{"formula": "Bi₂W₂O₉", "sg": "Pbcn", "xc": "DFT (r2SCAN)", "modulus of elasticity in shear [GPa]": 52, "modulus of elasticity [GPa]": 125}